Simulation summary

Formula & Symmetry & Case & Functional & Remark & Result \\
\hline
triclinic ordered BaSi$_{0.25}$Ge$_{0.75}$O$_{3}$ & P1 & - & r²SCAN & - & speed of sound (longitudinal, polycrystalline) 4.384 km/s; v$_{t}$ (polycrystal) 2.370 km/s; θ$_{D}$^el 307.3 K \\
monoclinic YSc$_{3}$Al$_{4}$Pb$_{4}$ & Cm & - & LDA & doubtful: it includes the strain energy of another functional's geometry & E$_{form}$ -0.29 eV atom⁻¹ \\
Al3BSbAs3 & Amm2 & - & LDA & - & E$_{form}$ -0.19 eV atom⁻¹ \\
tetragonal SrAuGa$_{3}$ & I4mm & - & LDA & - & mean atomic volume 20.0 Å³/atom \\
AcAlTe₂ & P2₁/m, monoclinic & - & GGA-PBEsol & doubtful & mean high-frequency relative permittivity 15.53; static refractive index n(0) averaged over directions 3.941 \\
orthorhombic InAl$_{2}$As$_{3}$ & Imm2 & (001) plane strained biaxially by -3.6% & GFN1-xTB (tight binding) & - & mean atomic volume 22.2 Å³/atom \\
rhombohedral CdGaAsS & R3m & - & GGA-PBEsol & - & electron band mass 0.04 m0 \\
RbBe2F5 & C2 & - & r²SCAN & - & ε$_{s}$ 4.5 \\
trigonal GaPSiSe & P3m1 & - & PET-OMat-S+D3(BJ) (machine-learned potential) & - & compression modulus 38 GPa \\
orthorhombic Mn$_{2}$SnS$_{4}$ & Cmmm & +0.75% shear, axes [010] and [100] & PBEsol+DMFT & - & calculated energy band gap 0.68 eV \\
rhombohedral RbCd$_{4}$P$_{2}$As & R$\bar{3}$m & (0001) plane strained biaxially by +1% & r²SCAN & without LO-TO splitting & top zone-centre optical mode 274 cm-1 \\
tetragonal YPt$_{3}$P & P4mm & (001) plane strained biaxially by -1% & HSE & without LO-TO splitting & top zone-centre optical mode 458 cm-1 \\